First-principles data

Bi2S2Se (#71), (010) surface plane, d_slab = 8.3 Å; TM; calculated minimum direct band gap: 0.890 eV
HfCu2S3 (#11), (010) surface plane, d_slab = 5.5 Å; HSE06; calculated minimum direct band gap: 1.181 eV
Tl2O2ClBr (#25); HSE06+D3; calculated minimum direct band gap: 1.935 eV
HgCaBr2 (#166), (11-20) surface plane, d_slab = 6.2 Å; r²SCAN; calculated minimum direct band gap: 3.682 eV
Sn2CaBr6 (#12), sheet, 1 layer thick; HSE06; calculated minimum direct band gap: 3.611 eV; directionally averaged hole effective mass (harmonic mean): 1.709 m₀
ordered W0.6Mo0.4S2 (#8), sheet, 1 layer thick; HSE06+D3(BJ); calculated minimum direct band gap: 2.211 eV
BiIrTh (#216), (110) surface plane, d_slab = 4.8 Å; HSE06; calculated minimum direct band gap: 0.731 eV
BiSrBS4 (#12), (001) surface plane, d_slab = 14.6 Å; WC; calculated minimum direct band gap: 2.049 eV
NaMg2AlSe4 (I-42m), (100) surface, 9.4 Å film; r²SCAN; calculated minimum direct band gap: 2.230 eV
SrWO4, (010) film, about 12 Å thick (on the ordered crystal's own axes), with S for the outermost O; TASK; calculated minimum direct band gap: 2.527 eV
antimony(III) selenide (#14); TM; calculated minimum direct band gap: 0.926 eV [expt.: Sb2Se3 (phase not stated): smallest direct gap 1.17 eV (polycrystal, stoichiometric)]
AlIn4P2Sb3 (#5), (100) surface plane, d_slab = 19.5 Å; HSE06; calculated minimum direct band gap: 1.428 eV
CsKC2 (Pnma), (010) surface, 14.6 Å film; SG4; calculated minimum direct band gap: 2.438 eV
lithium chloride, (110) film, thickness ~12 Å, Cu replacing the outermost Li atoms; N12-SX; calculated minimum direct band gap: 4.444 eV
Ga3InN2Sb2 (#8), (010) surface plane, d_slab = 7.6 Å; r2SCAN+SOC; calculated minimum direct band gap: 0.968 eV
CaSb2F12 (#5); HSEsol; calculated minimum direct band gap: 7.274 eV